Simulation summary

At the diffusion Monte Carlo on cohesion (with LDA's fixed nodes) level, ordered CaSe₀.₂₅S₀.₇₅ (Pm3̄m) shows an E_coh (DMC) of 4.71 eV atom⁻¹.
At the DFT-HSE06 level, PbSiF6 (R-3m) shows a calculated bandgap of 7.69 eV.